Calculated properties

r2SCAN+U predicts that monoclinic KPuO₂(NO₃)₃ (No. 15) has a mean Bader effective charge QB of K of 0.92 e, a mean Bader effective charge QB of Pu of 2.75 e, a mean Bader effective charge QB of N of 0.89 e and a mean Bader effective charge QB of O of -0.58 e. DFT-r2SCAN gives PdPtSb2 (P-3m1) a mean Bader effective charge QB of Pd of -0.31 e, a mean Bader effective charge QB of Pt of -0.80 e and a mean Bader effective charge QB of Sb of 0.56 e.